First-principles data

Crystal, System, Method, Remark, ¹⁷O C_Q [MHz]
reduced-density amorphous InGaZnO₄ (ρ = 4.75 g cm⁻³), "O atom (bonded to 2 In and 1 Ga; 3.31 Å from the defect) at interstitial H (charge +1; as a hydroxyl; nearest metals Zn at 2.6 Å, Zn at 2.6 Å and In at 3.1 Å)", HSE06 on r2SCAN geometries, such values missed their lab check; a learned potential made the glass, 4.45